Simulation summary

formula, case, method, remark, result
hydroxylated monoclinic HfO2(-111) slab carrying 2.3 bridging and 2.3 terminal OH groups per square nanometer, "band of the C-H stretch of CH2 bonded to Al and C (the lower in wavenumber of 2 such; one mode per cell) at the reacting site after the step O-H* + AlEt3 → O-AlEt2* + C2H6, A_cell = 1.3 nm²", PBEsol, such values missed their lab check in r2SCAN+rVV10; the product may have lower forms, harm. freq. 2854 cm-1
(101) surface of α-cristobalite SiO2 with a single-silanol density of 4.9 nm⁻², "O atom (in H2IO3Si; bonded to H and O; accepting an H bond from O, donating an H bond to O) of the adsorbed product of the step O-SiH2I* + O3 → O-SiHI(OOOH)* (earlier: SiH2I2 binds at O-H and loses I as HI), 0.61 nm⁻² coverage", r²SCAN on r²SCAN+rVV10 geometries, the product may have lower forms, "ground-state Bader charge of O -0.62 e; atoms-in-molecules (AIM) charge on O with the core vacancy present and its charge counted -0.38 e; ΔN_Bader of the adsorbate (core-hole state minus ground state, overestimates charge transfer) 0.11"